1. S at the Σ5 (310)[001] symmetric tilt grain boundary in fcc Rh, one solute atom per 0.91 nm²: r2SCAN (remark: this method missed its lab check) segregation energy at the preferred site with respect to the substitutional position in bulk Rh (negative = exothermic) -1.84 eV